Computed values

r²SCAN predicts that C10H8Br2Cl2N2Pt (space group P-1) (remark: doubtful: it includes the strain energy of another functional's geometry) has an E_f of -0.15 eV/atom.

SevenNet-0 (machine-learned potential) predicts that C10H4F2O2Te (space group Pnma) (remark: doubtful: it includes the strain energy of another functional's geometry) has an E_f of -0.26 eV/atom.

SevenNet-l3i5 (machine-learned potential) predicts that La2Ni3 (space group P-3m1) has an E_f of -0.30 eV/atom.

HSE gives Sc2Co3In (space group P63/mmc) an E_f of -0.39 eV/atom.

PET-MAD-S 1.6 (machine-learned potential) predicts that SnGeSb (space group P-3m1) has an E_f of 0.14 eV/atom.

HSE predicts that Sc2CuO4 (space group I4/mmm) has an E_f of -2.60 eV/atom.

RPA@r2SCAN gives PtTiGeSi (space group P4mm) an E_f of -0.39 eV/atom.

r2SCAN+rVV10 gives Nb2Ta4Mo3 (space group P-3m1) (remark: doubtful: it includes the strain energy of another functional's geometry) an E_f of -0.09 eV/atom.

SOGGA predicts that CaAgSn2 (space group P4/nmm) has an E_f of -0.41 eV/atom.

RPA@r2SCAN predicts that ordered Ga0.25Sc0.25Al0.5N (space group I-4m2) has an E_f of -1.19 eV/atom.

DFT-LDA gives Hg3SnZnTe5 (space group R3m) an E_f of -0.17 eV/atom.

MACE-MPA-0 (machine-learned potential) gives La2YCu3O6 (space group C2/m) an E_f of -2.48 eV/atom.

HSE gives ScZr2NbC4 (space group Imma) (remark: doubtful: it includes the strain energy of another functional's geometry) an E_f of -0.84 eV/atom.

r²SCAN gives SnPb5S2Se4 (space group C2/m) an E_f of -0.63 eV/atom.

r2SCAN+rVV10 gives Ni3Tl2Se2 (space group R-3m) an E_f of -0.24 eV/atom.

PET-OMAD-S (machine-learned potential) predicts that Ge4Sn2S3Te3 (space group P3m1) has an E_f of -0.21 eV/atom.

rev-vdW-DF2 gives PtTaBr6 (space group C2/m) an E_f of -0.78 eV/atom.

BEEF-vdW predicts that Re2IrNi3Ga2 (space group P-4m2) has an E_f of 0.03 eV/atom.

PET-MAD-S 1.6 (machine-learned potential) gives InGa3N3Sb (space group P3m1) an E_f of -0.18 eV/atom.

HSE predicts that SnZn4S3Se2 (space group Imm2) has an E_f of -0.72 eV/atom.

PET-OMat-S (machine-learned potential) predicts that Cs2PdHg2Cl8 (space group C2/m) (remark: doubtful: it includes the strain energy of another functional's geometry) has an E_f of -1.21 eV/atom.

r²SCAN predicts that Sc5Co4Ge (space group P4/mmm) has an E_f of -0.43 eV/atom.

optPBE-vdW gives MgCd2Sn2Se5 (space group R-3m) (R-3m order with 20% unlike pairs) (remark: doubtful: it includes the strain energy of another functional's geometry) an E_f of -0.63 eV/atom.

r²SCAN predicts that Mg3CdWO6 (space group R3m) has an E_f of -2.00 eV/atom.